chalcopyrite CdSnAs₂ / HSEsol / computed E_LUMO − E_HOMO 0.095 eV
A15 Nb₃Ir / optB88-vdW / D(E) averaged from about 0.4 eV below to about 0.4 eV above E_F 0.779 states/eV per atom
Zr₆C₂N, slab cut parallel to the (101) plane, thickness ≈ 10 Å, indexed as {301} in the underlying tetragonal cell / WC / D(E) averaged from about 0.2 eV below to about 0.2 eV above E_F 0.746 states/eV per atom
BaScTe₃ (C2/m) / GGA-PBEsol / cell volume per atom 35 Å³/atom
CaI₂ (R3̄m), ultrathin sheet, thickness 1 layer / HSE06+D3 / energy of cleavage 0.1 J m-2
HCuOF (P2₁/c) / HSE06 hybrid DFT / computed maximum bandgap in the neighbourhood of the Fermi energy 4.219 eV / computed E_LUMO − E_HOMO 4.219 eV / max. atomic spin moment m_s 0.796 Bohr magnetons
Ti₂MnIn (P4/mmm), (110) slab, t_film = 6.4 Å / MACE-MPA-0 (machine-learned potential) / E_surf 1.7 J m-2
Ta₄Ir₅Zn (P4/mmm), (110) slab, t_film = 8.1 Å / r2SCAN+rVV10 / D(E) averaged from about 0.2 eV below to about 0.2 eV above E_F 0.710 states/eV per atom